First-principles data

- InMgSr3(001) in Cmcm, 8.7 Å film: r²SCAN specific surface energy 0.52 J/m²
- tetragonal WCaO4, substitutional Te impurity at the Ca site, 1 in 8: optPBE-vdW (remark: doubtful: it includes the strain energy of another functional's geometry) substitution energy E_sub 9.02 eV
- AlScHg4Rb2Te8 in P222: MACE-MPA-0 (machine-learned potential) mean atomic volume 41.4 Å^3/atom
- Zn2ZrY, (110) slab, about 7 Å thick (on the ordered crystal's own axes): vdW-DF3-opt1 density of states within about 0.2 eV of the Fermi energy 1.164 states/eV per atom
- In2IrO6(001) in P42/mnm, 19.7 Å film: HSE (remark: doubtful) CBM depth below vacuum 4.85 eV
- CuBSSe in Cc: BEEF-vdW calculated E_gap 1.58 eV
- Ga3Rh4Sc(10-10) in R-3m, 6.2 Å film: optB88-vdW density of states within about 0.2 eV of the Fermi energy 0.491 states/eV per atom
- Cu3Li in Pm-3m: GGA-PBEsol density of states within about 0.4 eV of the Fermi energy 0.294 states/eV per atom
- NbWSi3C5 in P3m1, neutral Nb vacancy, 40-atom cell, from the pure elements: HSE (remark: doubtful: it includes the strain energy of another functional's geometry) energy of formation 3.93 eV
- Al2Ni3PdHf2 in P3m1: GGA-PBEsol density of states within about 0.4 eV of the Fermi energy 0.571 states/eV per atom
- In4GaAsSb4 in R3m: MVS density of states within about 0.4 eV of the Fermi energy 0.010 states/eV per atom
- PbB2O3F2 in P31m: HSEsol calculated direct gap E_g,dir 6.924 eV